Crystal, Symmetry, System, Functional, Remark, Result
CsReCl6 (cesium rhenium chloride), "R-3, rhombohedral", "(11-20) surface, film thickness 14.0 Å", DFT-LDA, -, calculated band gap 0.00 eV
In4Ga2TeSe5, "P3m1, trigonal", "zinc atom occupying a gallium lattice site (next to 1 In and 3 Se), 1 in every 6 substituted", PBEsol+D3, -, calculated largest gap near EF 0.212 eV; calculated gap between the highest occupied and lowest unoccupied levels 0.000 eV
Mg2PdZn5 intermetallic, "I4/mmm, tetragonal", "manganese atom occupying a magnesium lattice site, 1 in every 8 substituted", HSEsol, doubtful, total magnetization of the cell 4.176 μB
Ta3NbV2C6, P3m1, "W substituting for V (site 2 of 2), 1 in 8", DFT (PBEsol), "doubtful: the cells may differ in a second way, such as a distortion that only some of them made, so their differences needn't come from the stated change", density of states within about 0.4 eV of the Fermi energy 0.381 states/eV per atom
W3MoSe4Te4, "P-6m2, hexagonal", "neutral vacant selenium site (next to 3 Mo), 48-atom host supercell", hybrid DFT (HSE06), "doubtful: the run may have ended in a false, metastable or unconverged electronic or spin state", calculated gap between the highest occupied and lowest unoccupied levels 0.000 eV; total magnetization of the cell 0.500 μB; largest single-site spin moment (m_max) 0.189 μB
BaY2NiO5, Immm, "(100) surface, 7.5 Å film", DFT (r2SCAN), not the ground state, electron affinity (EA) 1.86 eV
Ag3PSe4, I-42m, -, DFT (r2SCAN), -, atomic volume 25.1 Å³ per atom
TaWGeSi3, P4mm, "neutral W-on-Ta antisite, 24-atom cell", TM, -, density of states within about 0.4 eV of the Fermi energy 0.236 states/eV per atom
CaMgY2 intermetallic, -, "thin film exposing the (110) face, ca. 8 Å thick, in the ordered crystal's own setting, outermost Ca sites occupied by Ba", DFT (PBEsol), -, mean nearest-neighbour distance 3.274 Å; geometric thickness (center to center of the outermost atoms) 6.657 Å; nearest-neighbor distance between a substituted site and the rest of the film 3.839 Å
YLuNBi, "P4/nmm, tetragonal", -, DFT (r2SCAN), -, density of states within about 0.4 eV of the Fermi energy 0.091 states/eV per atom; excess enthalpy over a mechanical mixture of P4/nmm Y2NBi and P4/nmm Lu2NBi 33.26 meV atom⁻¹
In3P2As, "Cc, monoclinic", -, MVS, -, directional harmonic mean hole mass ⟨1/mh*⟩⁻¹ 0.225 m_e
Ba2ZnAl7 intermetallic, "P-4m2, tetragonal", "potassium atom occupying a barium lattice site, 1 in every 8 substituted", r2SCAN+D3(BJ)+SOC, -, density of states within about 0.4 eV of the Fermi energy 0.290 states/eV per atom
monoclinic ferric arsenate, -, -, DFT (r2SCAN), not the ground state, net magnetization 0.83 μB/atom
Sc2Cu2Sn intermetallic, "P4/mbm, tetragonal", "(1 0 0) surface, film thickness 3.5 Å", DFT (r2SCAN), -, γ_surf 1.48 J/m^2
CuGaSn intermetallic, "R-3m, rhombohedral", "(11-20) surface, film thickness 10.7 Å", hybrid DFT (HSE06), doubtful, density of states within about 0.2 eV of the Fermi energy 0.285 states/eV per atom
Sr2ZnGa2 intermetallic, "C2/m, monoclinic", "(0 1 0) surface, film thickness 9.4 Å", HSE12, -, calculated band gap 0.00 eV